- Mg2Pd5PtB (I4mm): DFT (r2SCAN) theoretical energy band gap 0.00 eV
- LaScAl2 (Fm-3m), substitutional Ti on the Sc site, 1 in 8: r2SCAN+rVV10 (remark: doubtful) substitutional energy 1.12 eV